Calculations on the (100) facet of orthorhombic ordered In₀.₅Ga₀.₅S (space group Pmn2₁, orthorhombic) (5.7 Å film) with WC yield an electron affinity of 4.71 eV.

Calculations on a B atom occupying a Si lattice site (BSi) (site 4 of 4) in triclinic ordered Si₀.₅Sn₀.₅ (space group P1, triclinic) (1 in 16) with LDA yield a substitution energy of 0.88 eV.

Calculations on the (11-20) surface of WCo (space group P-6m2) (4.0 Å film) with EAM (force field) yield a surface energy of 2.52 J/m².

Calculations on monoclinic Cs₂GaBSe₆ (space group P2₁, monoclinic) with PBE yield a volume of 33.3 Å³ per atom.